a bilayer of PtSSe (Se-Pt-S from the bottom) on PtSSe (S-Pt-Se from the bottom) sliding from AbC AcB to AbC BaC stacking, sites lettered from the bottom, anions in capitals / r2SCAN+rVV10 (remark: not checked against measurements) / sliding barrier per area 1.811 meV/Å² / peak interlayer shear stress 443 MPa / 2D elastic constant C11 of one layer 86.8 N/m / 2D elastic constant C12 of one layer 23.6 N/m